Simulation summary

Crystal; Symmetry; Case; Functional; Remark; Specific surface energy [J/m^2]
rhombohedral CoCuSn6(10-10) slab; R-3; 8.8 Å thick layer; BEEF-vdW; doubtful: it includes the strain energy of another functional's geometry; 0.55
tetragonal FeGa4Rh5(110) slab; P4/mmm; 6.3 Å thick layer; r²SCAN+rVV10; -; 1.89
cubic AsNaSr(110) slab; F-43m; 12.6 Å thick layer; HSE06; -; 0.55
tetragonal K2O4U(001) slab; I4/mmm; 19.8 Å thick layer; r²SCAN+SOC; doubtful: it includes the strain energy of another functional's geometry; 0.23
hexagonal TaZn3(0001) slab; P63/mmc; 11.1 Å thick layer; optB86b-vdW; doubtful: it includes the strain energy of another functional's geometry; 2.00
SrScAs; P4/nmm; (100) surface, 14.9 Å film; PET-OMat-S (machine-learned potential); -; 0.64
orthorhombic AlNi4(001) slab; Imma; 5.9 Å thick layer; MACE-MPA-0 (machine-learned potential); -; 2.45
orthorhombic AlCo2Zr2(010) slab; Immm; 7.8 Å thick layer; PBEsol; -; 2.27
tetragonal CuFe4Hf5(101) slab; P4/mmm; 9.1 Å thick layer; PBEsol; -; 2.81
trigonal S5SeZn6(10-10) slab; P31m; 17.2 Å thick layer; GAM; doubtful: it includes the strain energy of another functional's geometry; 0.36
tetragonal LiNaO4Se(100) slab; I-4; 10.5 Å thick layer; SevenNet-0 (machine-learned potential); -; 0.33
monoclinic CoNi2Si2Ti(001) slab; P21/m; 13.9 Å thick layer; r²SCAN; -; 2.71